Simulation summary

ordered Ta₀.₅Nb₀.₅CoSn (Pm); r2SCAN shifted to the HSE06 gap; refractive index at 589 nm (at 10° from a): 6.38; refractive index at 589 nm (along b): 6.38; refractive index at 589 nm (nearly perpendicular to the ab plane): 6.41
AgCd2ZnF8 (P-1); r2SCAN shifted to the HSE06 gap; refractive index at 589 nm (at 50° from b): 1.55; refractive index at 589 nm (at 33° from c): 1.70; refractive index at 589 nm (at 42° from a): 1.75
AmBr₂ (Pnma); r2SCAN+rVV10 shifted to the HSE06 gap; refractive index at 589 nm (along a): 2.19; refractive index at 589 nm (along b): 2.30; refractive index at 589 nm (along c): 2.25
C10H11NO4 (P-1); r2SCAN+rVV10 shifted to the HSE06 gap; refractive index at 589 nm (nearly perpendicular to the bc plane): 1.52; refractive index at 589 nm (at 40° from b): 1.90; refractive index at 589 nm (at 46° from c): 1.99